Calculated properties

| Formula | Symmetry | Method | Effective mass of electrons [m_e] |
|---|---|---|---|
| SrSnF₆ | Fm3̄m, cubic | GGA-PBEsol | 0.73 |